A15 Mo3Ga, (001) biaxial strain, ε∥ = +2.25%, ε⊥ = 0 by MACE-MPA-0 (machine-learned potential) -> strain-induced change in total energy 28.38 meV/atom, average of the two in-plane principal stresses (tension taken as positive) 12.13 GPa
hexagonal ordered Si0.5Ge0.5 [P6_3mc], (0001) biaxial strain, ε∥ = -4.5%, ε⊥ = 0 by PBEsol -> strain-induced change in total energy 64.06 meV/atom, average of the two in-plane principal stresses (tension taken as positive) -11.50 GPa
PbSnSTe [R3m], +2.4% biaxial strain in the (11-20) plane, other dimensions held by revPBE -> strain-induced change in total energy 6.323 meV/atom, average of the two in-plane principal stresses (tension taken as positive) 1.238 GPa
Bi2FeNiO6 [R3], +2.25% uniaxial strain along [0001], other dimensions held by SevenNet-l3i5 (machine-learned potential) -> strain-induced change in total energy 1.291 meV/atom, uniaxial stress σ (positive in tension) 1.520 GPa
palladium selenite (PdSeO3), ultrathin sheet, strained +3% along both in-plane axes by HSE06 (remark: doubtful: it includes the strain energy of another functional's geometry) -> strain-induced change in total energy -3.595 meV/atom
monoclinic Fe2PtNi2 [Cm], +3% (001) biaxial strain by MACE-MPA-0 (machine-learned potential) -> strain-induced change in total energy 11.15 meV/atom, average of the two in-plane principal stresses (tension taken as positive) 4.022 GPa
In5AlN6 [P3m1], -1.5% biaxial strain in the (0001) plane by PET-MAD-S 1.6 (machine-learned potential) -> strain-induced change in total energy 5.737 meV/atom, average of the two in-plane principal stresses (tension taken as positive) -4.276 GPa
h-boron nitride, (0001) biaxial strain, ε∥ = -1.5%, ε⊥ = 0 by LDA -> strain-induced change in total energy 14.44 meV/atom, average of the two in-plane principal stresses (tension taken as positive) -18.24 GPa
cubic iron (Fe) [Im-3m], +0.8% (001) biaxial strain by EAM (force field) -> strain-induced change in total energy 0.997 meV/atom, average of the two in-plane principal stresses (tension taken as positive) 1.715 GPa
rhombohedral ordered Ge0.75Si0.25 [R-3m], (0001) biaxial strain, ε∥ = +3%, ε⊥ = 0 by SevenNet-0 (machine-learned potential) -> strain-induced change in total energy 15.11 meV/atom, average of the two in-plane principal stresses (tension taken as positive) 3.294 GPa
trigonal Sn5Ge3Si4 [P3m1], -1.5% [1-100] uniaxial strain by PBEsol (remark: doubtful) -> strain-induced change in total energy 1.364 meV/atom
trigonal ordered CdS0.5Se0.5 [P3m1], -2.4% (0001) biaxial strain by Stillinger-Weber (force field) -> strain-induced change in total energy 12.27 meV/atom, average of the two in-plane principal stresses (tension taken as positive) -3.223 GPa
cubic sulfur (S) [Pm-3m], +1.5% axial strain along [111] at fixed cross-section by TPSS (remark: doubtful: the k-mesh, or the interpolation on it, may be too coarse) -> strain-induced change in total energy 0.685 meV/atom, uniaxial stress σ (positive in tension) 1.151 GPa
monoclinic ordered Sc0.5Al0.5N [C2/m], -2% [001] uniaxial strain by PBE -> strain-induced change in total energy 4.633 meV/atom, uniaxial stress σ (positive in tension) -7.537 GPa
monoclinic ordered GeS0.5Se1.5 [C2], +2.4% (001) biaxial strain by SevenNet-0 (machine-learned potential) -> strain-induced change in total energy 2.646 meV/atom, average of the two in-plane principal stresses (tension taken as positive) 0.606 GPa
trigonal ordered GaTe0.25Se0.25S0.5 [P3m1], -1.2% (0001) biaxial strain by PBE+D3(BJ) -> strain-induced change in total energy 2.676 meV/atom, average of the two in-plane principal stresses (tension taken as positive) -1.399 GPa